Computed values

GGA-PBEsol gives KNaCaLu4O8 (P21/m) (compare: mixture) a GGA-PBEsol atomic volume of 15.17 Å3/atom and an E_f (PBEsol) of -3.083 eV atom⁻¹.